Within r²SCAN, N at a vacancy of Si near Si on Ti's site in pentatitanium trisilicide (space group P6$_3$/mcm) (single substitution at one Ti site, Wyckoff 4d) (remark: not checked against measurements; probably only metastable against splitting into two defects) is found to have a formation energy relative to that of interstitial N next to a vacancy of Ti, vacancy on the 4d Ti site of -0.42 eV.